First-principles data

compound, symmetry, case, method, remark, enthalpy of formation [eV atom⁻¹]
monoclinic ZrPtP2Cl2, P2/m, -, RPBE, doubtful: it includes the strain energy of another functional's geometry, -0.40
monoclinic PtNi4, C2/m, ferromagnetic order, PBEsol, -, -0.02
rhombohedral CdCoSe2, R3m, -, PBEsol, -, -0.16
Y2Si2O7, P21/m, -, r2SCAN, -, -3.51
orthorhombic Ta3NbSi4, Pmmm, -, PBEsol, -, -0.11
rhombohedral Cs4Mg3MnF12, R-3m, -, PBE+U, -, -3.39
Na2SeO, P31m, -, PBEsol, doubtful: it includes the strain energy of another functional's geometry, -0.95
orthorhombic RuPdNiSi6, Imm2, -, PET-OMat-S (machine-learned potential), -, -0.32
hexagonal KZn4AsO3, P-6m2, -, PBE, -, -0.94
tetragonal K2Na2OCl2, I4/mmm, -, SevenNet-l3i5 (machine-learned potential), -, -1.52
PBr3, P63, -, r2SCAN+D3(BJ), -, -0.60
monoclinic GaInAlN3, C2/m, -, PET-OMat-S+D3(BJ) (machine-learned potential), -, -0.39